Relaxed structures from a DFT study of XeF2 adsorbed on bare Ta(110)

They can include metastable forms and reference structures, such as a clean host or a free molecule. Learned potentials proposed many of the starting structures, and made any amorphous part.

A slab (F2Ta64Xe), relaxed in r2SCAN+rVV10 with the first 32 atoms held:
67
Lattice="11.4097 0 0 -3.8032 10.7572 0 0 0 28" pbc="T T F"
Ta 0.951 1.345 5
Ta 3.803 1.345 5
Ta 6.656 1.345 5
Ta 9.508 1.345 5
Ta 0 4.034 5
Ta 2.852 4.034 5
Ta 5.705 4.034 5
Ta 8.557 4.034 5
Ta -0.951 6.723 5
Ta 1.902 6.723 5
Ta 4.754 6.723 5
Ta 7.606 6.723 5
Ta -1.902 9.412 5
Ta 0.951 9.412 5
Ta 3.803 9.412 5
Ta 6.656 9.412 5
Ta 0 0 7.329
Ta 2.852 0 7.329
Ta 5.705 0 7.329
Ta 8.557 0 7.329
Ta -0.951 2.689 7.329
Ta 1.902 2.689 7.329
Ta 4.754 2.689 7.329
Ta 7.606 2.689 7.329
Ta -1.902 5.379 7.329
Ta 0.951 5.379 7.329
Ta 3.803 5.379 7.329
Ta 6.656 5.379 7.329
Ta -2.852 8.068 7.329
Ta 0 8.068 7.329
Ta 2.852 8.068 7.329
Ta 5.705 8.068 7.329
Ta 0.964 1.34 9.647
Ta 9.507 1.343 9.636
Ta 6.648 1.35 9.635
Ta 0.012 4.025 9.648
Ta 2.863 4.027 9.646
Ta 8.573 4.026 9.644
Ta 1.914 6.715 9.648
Ta 4.763 6.712 9.647
Ta 0.964 9.4 9.644
Ta 3.804 9.414 9.636
Ta 6.656 9.412 9.648
Ta 3.799 1.338 9.656
Ta 5.71 4.04 9.655
Ta -0.932 6.71 9.68
Ta 7.606 6.725 9.668
Ta -1.904 9.412 9.668
Ta 8.503 0.038 11.875
Ta 11.344 0.042 11.867
Ta 1.949 2.644 11.897
Ta -0.926 2.666 11.896
Ta 4.75 2.693 11.873
Ta 7.624 2.679 11.865
Ta -1.778 5.258 11.886
Ta 1.014 5.334 11.904
Ta 3.862 5.349 11.897
Ta 6.665 5.428 11.924
Ta 0.154 7.992 11.886
Ta 2.882 8.053 11.897
Ta 5.643 8.117 11.869
Ta 8.467 8.131 11.924
Ta -0.994 10.732 11.924
Ta 1.917 10.743 11.865
F 8.356 6.319 13.255
F -1.273 8.838 13.257
Xe 7.476 8.742 15.739

A slab (F2Ta64Xe), relaxed in r2SCAN+rVV10 with the first 32 atoms held:
67
Lattice="11.4097 0 0 -3.8032 10.7572 0 0 0 28" pbc="T T F"
Ta 0.951 1.345 5
Ta 3.803 1.345 5
Ta 6.656 1.345 5
Ta 9.508 1.345 5
Ta 0 4.034 5
Ta 2.852 4.034 5
Ta 5.705 4.034 5
Ta 8.557 4.034 5
Ta -0.951 6.723 5
Ta 1.902 6.723 5
Ta 4.754 6.723 5
Ta 7.606 6.723 5
Ta -1.902 9.412 5
Ta 0.951 9.412 5
Ta 3.803 9.412 5
Ta 6.656 9.412 5
Ta 0 0 7.329
Ta 2.852 0 7.329
Ta 5.705 0 7.329
Ta 8.557 0 7.329
Ta -0.951 2.689 7.329
Ta 1.902 2.689 7.329
Ta 4.754 2.689 7.329
Ta 7.606 2.689 7.329
Ta -1.902 5.379 7.329
Ta 0.951 5.379 7.329
Ta 3.803 5.379 7.329
Ta 6.656 5.379 7.329
Ta -2.852 8.068 7.329
Ta 0 8.068 7.329
Ta 2.852 8.068 7.329
Ta 5.705 8.068 7.329
Ta 3.809 1.337 9.648
Ta 9.502 1.339 9.633
Ta 0.946 1.351 9.648
Ta 6.663 1.354 9.631
Ta 2.844 4.038 9.645
Ta 5.698 4.035 9.64
Ta 6.664 9.41 9.642
Ta 0.003 4.039 9.652
Ta 8.561 4.04 9.665
Ta -0.95 6.719 9.668
Ta 1.896 6.733 9.661
Ta 4.759 6.717 9.659
Ta 7.602 6.725 9.659
Ta -1.893 9.409 9.65
Ta 0.946 9.402 9.659
Ta 3.797 9.408 9.673
Ta 5.7 0.006 11.844
Ta 0.986 5.365 11.822
Ta 2.811 0.036 11.891
Ta 8.549 0.003 11.854
Ta 11.392 0.008 11.882
Ta -0.933 2.672 11.856
Ta 1.938 2.667 11.895
Ta 4.766 2.681 11.881
Ta 7.621 2.694 11.852
Ta 3.829 5.353 11.87
Ta 6.673 5.359 11.867
Ta -0.039 8.083 11.882
Ta 5.688 8.079 11.864
Ta 8.517 8.086 11.862
Ta 9.509 5.361 12.269
Ta 2.85 8.063 12.268
F -1.825 5.399 14.154
F 2.858 8.053 14.156
Xe -0.301 8.23 15.196

A slab (F2Ta64Xe), relaxed in r2SCAN+rVV10 with the first 32 atoms held:
67
Lattice="11.4097 0 0 -3.8032 10.7572 0 0 0 28" pbc="T T F"
Ta 0.951 1.345 5
Ta 3.803 1.345 5
Ta 6.656 1.345 5
Ta 9.508 1.345 5
Ta 0 4.034 5
Ta 2.852 4.034 5
Ta 5.705 4.034 5
Ta 8.557 4.034 5
Ta -0.951 6.723 5
Ta 1.902 6.723 5
Ta 4.754 6.723 5
Ta 7.606 6.723 5
Ta -1.902 9.412 5
Ta 0.951 9.412 5
Ta 3.803 9.412 5
Ta 6.656 9.412 5
Ta 0 0 7.329
Ta 2.852 0 7.329
Ta 5.705 0 7.329
Ta 8.557 0 7.329
Ta -0.951 2.689 7.329
Ta 1.902 2.689 7.329
Ta 4.754 2.689 7.329
Ta 7.606 2.689 7.329
Ta -1.902 5.379 7.329
Ta 0.951 5.379 7.329
Ta 3.803 5.379 7.329
Ta 6.656 5.379 7.329
Ta -2.852 8.068 7.329
Ta 0 8.068 7.329
Ta 2.852 8.068 7.329
Ta 5.705 8.068 7.329
Ta 6.654 1.348 9.638
Ta 9.515 1.339 9.646
Ta 3.797 1.352 9.644
Ta 0.019 4.025 9.649
Ta 2.865 4.037 9.647
Ta 5.722 4.026 9.635
Ta -1.91 9.406 9.64
Ta 0.938 9.417 9.638
Ta 3.797 9.416 9.646
Ta 6.654 9.412 9.639
Ta 0.954 1.34 9.652
Ta 8.58 4.02 9.651
Ta -0.942 6.708 9.651
Ta 1.909 6.719 9.651
Ta 4.761 6.72 9.679
Ta 7.617 6.713 9.69
Ta 5.668 0.031 11.872
Ta 8.519 0.01 11.892
Ta -0.887 2.655 11.896
Ta 1.937 2.695 11.882
Ta 4.785 2.706 11.863
Ta 7.657 2.655 11.886
Ta -1.802 5.291 11.9
Ta 6.728 5.287 11.936
Ta 1.003 5.359 11.899
Ta 3.83 5.383 11.938
Ta -2.818 8.056 11.946
Ta -0.014 8.066 11.863
Ta 2.777 8.123 11.864
Ta 5.633 8.149 11.901
Ta -0.981 10.745 11.869
Ta 7.576 10.714 11.876
F 8.16 6.348 13.262
F 5.401 6.41 13.266
Xe 6.924 8.546 15.857

A slab (F2Ta64Xe), relaxed in rev-vdW-DF2 with the first 32 atoms held:
67
Lattice="11.4314 0 0 -3.8105 10.7776 0 0 0 28.0532" pbc="T T F"
Ta 0.953 1.348 5.01
Ta 3.81 1.348 5.01
Ta 6.669 1.348 5.01
Ta 9.526 1.348 5.01
Ta 0 4.042 5.01
Ta 2.857 4.042 5.01
Ta 5.716 4.042 5.01
Ta 8.573 4.042 5.01
Ta -0.953 6.736 5.01
Ta 1.906 6.736 5.01
Ta 4.763 6.736 5.01
Ta 7.621 6.736 5.01
Ta -1.906 9.43 5.01
Ta 0.953 9.43 5.01
Ta 3.81 9.43 5.01
Ta 6.669 9.43 5.01
Ta 0 0 7.343
Ta 2.857 0 7.343
Ta 5.716 0 7.343
Ta 8.573 0 7.343
Ta -0.953 2.694 7.343
Ta 1.906 2.694 7.343
Ta 4.763 2.694 7.343
Ta 7.621 2.694 7.343
Ta -1.906 5.389 7.343
Ta 0.953 5.389 7.343
Ta 3.81 5.389 7.343
Ta 6.669 5.389 7.343
Ta -2.857 8.083 7.343
Ta 0 8.083 7.343
Ta 2.857 8.083 7.343
Ta 5.716 8.083 7.343
Ta 6.673 1.343 9.661
Ta 9.527 1.344 9.668
Ta 0.947 1.355 9.661
Ta 3.807 1.353 9.657
Ta 0.008 4.047 9.661
Ta 2.872 4.037 9.655
Ta 5.737 4.029 9.671
Ta 8.589 4.034 9.664
Ta -0.945 6.736 9.674
Ta 1.91 6.733 9.703
Ta 4.768 6.726 9.712
Ta 7.628 6.721 9.67
Ta -1.919 9.435 9.659
Ta 0.946 9.432 9.67
Ta 3.81 9.431 9.658
Ta 6.658 9.426 9.655
Ta 2.821 0.035 11.888
Ta 5.684 0.012 11.901
Ta -0.92 2.701 11.897
Ta 1.935 2.717 11.883
Ta 4.806 2.669 11.905
Ta 7.678 2.663 11.909
Ta 6.76 5.306 11.918
Ta -1.864 5.372 11.907
Ta -0.083 8.143 11.901
Ta 8.552 8.08 11.88
Ta 2.796 8.164 11.92
Ta 4.737 10.737 11.902
Ta 7.586 10.767 11.885
Ta 3.87 5.306 11.963
Ta 0.964 5.389 11.953
Ta 5.731 8.082 11.963
F 2.538 6.427 13.318
F 5.324 6.365 13.311
Xe 0.265 7.919 15.66

A slab (F2Ta64Xe), relaxed in vdW-DF2 with the first 32 atoms held:
67
Lattice="11.7143 0 0 -3.9048 11.0444 0 0 0 28.7476" pbc="T T F"
Ta 0.976 1.381 5.134
Ta 3.905 1.381 5.134
Ta 6.834 1.381 5.134
Ta 9.762 1.381 5.134
Ta 0 4.142 5.134
Ta 2.928 4.142 5.134
Ta 5.857 4.142 5.134
Ta 8.786 4.142 5.134
Ta -0.976 6.902 5.134
Ta 1.953 6.902 5.134
Ta 4.881 6.902 5.134
Ta 7.809 6.902 5.134
Ta -1.953 9.663 5.134
Ta 0.976 9.663 5.134
Ta 3.905 9.663 5.134
Ta 6.834 9.663 5.134
Ta 0 0 7.525
Ta 2.928 0 7.525
Ta 5.857 0 7.525
Ta 8.786 0 7.525
Ta -0.976 2.761 7.525
Ta 1.953 2.761 7.525
Ta 4.881 2.761 7.525
Ta 7.809 2.761 7.525
Ta -1.953 5.523 7.525
Ta 0.976 5.523 7.525
Ta 3.905 5.523 7.525
Ta 6.834 5.523 7.525
Ta -2.928 8.283 7.525
Ta 0 8.283 7.525
Ta 2.928 8.283 7.525
Ta 5.857 8.283 7.525
Ta 0.971 1.388 9.903
Ta 3.902 1.385 9.894
Ta 6.839 1.375 9.899
Ta 9.764 1.375 9.909
Ta 0.009 4.146 9.9
Ta 2.945 4.136 9.893
Ta 5.879 4.128 9.911
Ta 8.802 4.133 9.905
Ta -0.969 6.9 9.908
Ta 1.958 6.9 9.939
Ta 7.817 6.888 9.909
Ta -1.965 9.668 9.896
Ta 0.973 9.668 9.904
Ta 3.905 9.665 9.895
Ta 6.824 9.66 9.893
Ta 4.887 6.891 9.952
Ta 2.889 0.034 12.178
Ta 5.821 0.008 12.195
Ta 4.929 2.732 12.196
Ta 7.873 2.723 12.198
Ta -0.937 2.768 12.185
Ta 1.99 2.786 12.174
Ta 3.972 5.414 12.249
Ta 6.947 5.42 12.203
Ta -1.904 5.504 12.201
Ta 0.978 5.522 12.235
Ta -0.079 8.344 12.173
Ta 8.769 8.28 12.169
Ta 2.862 8.382 12.21
Ta 4.851 10.992 12.192
Ta 7.773 11.029 12.175
Ta 5.883 8.292 12.251
F 5.478 6.524 13.611
F 2.633 6.591 13.619
Xe 0.578 7.936 16.41
